DFT results

PBE predicts that monoclinic GaAlN2 (No. 8) (-3.6% biaxial (100) strain at constant perpendicular cell length) has a ⟨dNN⟩ of 1.869 Å, a smallest first-neighbour distance of nitrogen of 1.849 Å and a largest N–ligand distance in the first coordination shell of 1.936 Å. PBE predicts that TaNbAsP (Imm2) (+2.4% biaxial strain in the (001) plane, other dimensions held) has a ⟨dNN⟩ of 2.603 Å, a smallest first-neighbour distance of tantalum of 2.564 Å and a largest Ta–ligand distance in the first coordination shell of 2.664 Å. r²SCAN predicts that monoclinic Hf2Zr3VN6 (No. 5) (ε = +3% along [010], all other strain components zero) has a ⟨dNN⟩ of 2.238 Å, a smallest first-neighbour distance of hafnium of 2.221 Å and a largest Hf–ligand distance in the first coordination shell of 2.269 Å. PBE predicts that orthorhombic HfSiO4 (No. 65) (ε = +1.5% along [001], all other strain components zero) has a ⟨dNN⟩ of 1.872 Å, a smallest first-neighbour distance of hafnium of 2.058 Å and a largest Hf–ligand distance in the first coordination shell of 2.108 Å. PBE gives cubic Ni3Si (No. 221) (using the Ni3Ge cell parameters) a ⟨dNN⟩ of 2.531 Å and a ⟨dNN⟩ (Si site, 12-fold coordination) of 2.531 Å. PBE predicts that monoclinic Sn3SiO8 (No. 12) (using the Ge3SiO8 cell parameters) has a ⟨dNN⟩ of 1.822 Å and a ⟨dNN⟩ (Sn site, 6-fold coordination) of 1.974 Å. PBE predicts that monoclinic Ta4Nb4As3P5 (No. 6) (ε = +1.6% along [100], all other strain components zero) has a ⟨dNN⟩ of 2.563 Å, a smallest first-neighbour distance of tantalum of 2.528 Å and a largest Ta–ligand distance in the first coordination shell of 2.656 Å. PBEsol gives monoclinic V3MoNi8 (No. 12) (+1.2% shear deformation between [001] and [010]) a ⟨dNN⟩ of 2.483 Å, a smallest first-neighbour distance of nickel of 2.477 Å and a largest Ni–ligand distance in the first coordination shell of 2.576 Å.